Computed values

Task: estimate the r²SCAN+rVV10 result for the neutral In vacancy (VIn) (site 1 of 2) in orthorhombic ordered Sc0.5In0.5N (Pmmm) (supercell size: 24 atoms) (remark: doubtful: the moment doesn't fit the electron count, so bands are partly filled on this k-mesh).
Answer: total magnetization of the cell 2.778 Bohr magnetons and maximum site-projected spin moment 0.506 Bohr magnetons

Task: estimate the DFT-LDA result for the neutral Cd vacancy (VCd) (site 1 of 6) in trigonal Cd6STe5 (P3m1) (supercell size: 36 atoms) (remark: doubtful: the moment doesn't fit the electron count, so bands are partly filled on this k-mesh).
Answer: total magnetization of the cell 0.590 Bohr magnetons and maximum site-projected spin moment 0.103 Bohr magnetons

Task: estimate the v2-sregTM result for a substitutional P impurity at the Se site (PSe) in a sheet of HfPtS3Se (x_P = 16.7%).
Answer: total magnetization of the cell 1 Bohr magnetons and maximum site-projected spin moment 0.299 Bohr magnetons

Q: What does DFT (PBEsol) give for a substitutional Fe impurity at the Hf site (FeHf) in t-hafnium(IV) oxide (x_Fe = 12.5%)?
A: The total magnetization of the cell is 4 Bohr magnetons and the maximum site-projected spin moment is 3.061 Bohr magnetons.

Q: What does DFT (PBEsol) give for a substitutional K impurity at the Sr site (KSr) (12-fold site) in n = 2 Ruddlesden–Popper Sr3Ti2O7 (1 of 6 replaced)?
A: The total magnetization of the cell is 0.992 Bohr magnetons and the maximum site-projected spin moment is 0.148 Bohr magnetons.

Q: What does r²SCAN+D4 give for a neutral B vacancy (site 1 of 4) in AlB2N3 (Pm) (48-atom cell)?
A: The total magnetization of the cell is 3 Bohr magnetons and the maximum site-projected spin moment is 0.560 Bohr magnetons.

Q: What does revTPSS give for the neutral Ga vacancy (VGa) (site 2 of 2) in monoclinic Sc2Ga3AlN6 (P2/m) (supercell size: 24 atoms) (remark: doubtful: the moment doesn't fit the electron count, so bands are partly filled on this k-mesh)?
A: The total magnetization of the cell is 2.649 Bohr magnetons and the maximum site-projected spin moment is 0.276 Bohr magnetons.

Q: What does N12 give for a substitutional Sb impurity at the Co site (SbCo) in L10 CoPt (1 of 16 replaced) (remark: doubtful)?
A: The total magnetization of the cell is 31.8 Bohr magnetons.

Q: What does r2SCAN meta-GGA give for a neutral vanadium antisite on the Sr site in rhombohedral SrNi2V2O8 (R-3) (supercell size: 52 atoms)?
A: The total magnetization of the cell is 3 Bohr magnetons.

Q: What does r2SCAN meta-GGA give for a substitutional Rb impurity at the Ba site (RbBa) in cubic Ba2OsInO6 (Fm-3m) (1 of 6 replaced) (remark: not the ground state)?
A: The total magnetization of the cell is 8 Bohr magnetons and the maximum site-projected spin moment is 1.477 Bohr magnetons.

Q: What does PBEsol+U+D3(BJ) give for Cu substituting for Zn in Mg3ZnO4 (C2/c) (1 in 4)?
A: The total magnetization of the cell is 1 Bohr magnetons and the maximum site-projected spin moment is 0.715 Bohr magnetons.

Task: estimate the DFT-LDA result for a substitutional Re impurity at the Nb site (ReNb) in trigonal Ba3SrNb2O9 (P-3m1) (x_Re = 25%).
Answer: total magnetization of the cell 1.972 Bohr magnetons and maximum site-projected spin moment 1.148 Bohr magnetons

Task: estimate the OFR2 result for a substitutional Nb impurity at the Si site (NbSi) (site 2 of 2) in y-YPS (1 of 8 replaced).
Answer: total magnetization of the cell 1 Bohr magnetons and maximum site-projected spin moment 0.535 Bohr magnetons

Task: estimate the DFT (PBEsol) result for a neutral Cu antisite on the Li site (CuLi) in tetragonal LiSr2CuO4 (P4/mmm) (supercell size: 32 atoms) (remark: doubtful).
Answer: total magnetization of the cell 0.222 Bohr magnetons and maximum site-projected spin moment 0.083 Bohr magnetons

Task: estimate the DFT-LDA result for a substitutional As impurity at the S site (AsS) (site 2 of 2) in rhombohedral Sc3InS6 (R3) (x_As = 16.7%) (remark: doubtful: the moment doesn't fit the electron count, so bands are partly filled on this k-mesh).
Answer: total magnetization of the cell 0.757 Bohr magnetons and maximum site-projected spin moment 0.505 Bohr magnetons

Task: estimate the WC result for a neutral Fe antisite on the Mg site (FeMg) in orthorhombic MgFeAlO4 (Imma) (supercell size: 28 atoms).
Answer: total magnetization of the cell 4 Bohr magnetons and maximum site-projected spin moment 3.798 Bohr magnetons

Q: What does r²SCAN+rVV10 give for Cu substituting for Mn in KMnF3 (I4/mcm) (1 in 8)?
A: The total magnetization of the cell is 4 Bohr magnetons and the maximum site-projected spin moment is 4.349 Bohr magnetons.

Task: estimate the DFT (PBEsol) result for the neutral Br vacancy (VBr) (site 4 of 7) in triclinic CsBi2Br7 (P-1) (supercell size: 40 atoms).
Answer: total magnetization of the cell 1 Bohr magnetons and maximum site-projected spin moment 0.167 Bohr magnetons

Task: estimate the r2SCAN meta-GGA result for a substitutional H impurity at the O site (HO) (next to 1 Fe and 1 Hf) in orthorhombic PbFe2HfO6 (Amm2) (x_H = 16.7%) (remark: not the ground state).
Answer: total magnetization of the cell 9 Bohr magnetons and maximum site-projected spin moment 3.798 Bohr magnetons

Q: What does rSCAN give for the neutral Al vacancy (VAl) (site 1 of 2) in trigonal ordered Al0.5Ga0.5N (P3m1) (supercell size: 32 atoms)?
A: The total magnetization of the cell is 3 Bohr magnetons and the maximum site-projected spin moment is 0.544 Bohr magnetons.

Q: What does r²SCAN+D3(BJ) give for a substitutional S impurity at the F site (SF) in rhombohedral Cs3TeO3F3 (R3) (1 of 9 replaced)?
A: The total magnetization of the cell is 1 Bohr magnetons and the maximum site-projected spin moment is 0.461 Bohr magnetons.

Task: estimate the SOGGA result for a substitutional F impurity at the O site (FO) in rhombohedral Sr2ScRuO6 (R-3) (1 of 18 replaced) (remark: not the ground state; doubtful: the moment doesn't fit the electron count, so bands are partly filled on this k-mesh).
Answer: total magnetization of the cell 5.485 Bohr magnetons and maximum site-projected spin moment 1.708 Bohr magnetons

Q: What does DFT-LDA give for a substitutional Cd impurity at the Mn site (CdMn) in tetragonal CsMnF4 (P4/n) (1 of 4 replaced)?
A: The total magnetization of the cell is 11 Bohr magnetons and the maximum site-projected spin moment is 3.719 Bohr magnetons.

Q: What does TASK give for a substitutional Ba impurity at the Rb site (BaRb) in triclinic RbCN5O2 (P1) (1 of 4 replaced)?
A: The total magnetization of the cell is 0.998 Bohr magnetons and the maximum site-projected spin moment is 0.242 Bohr magnetons.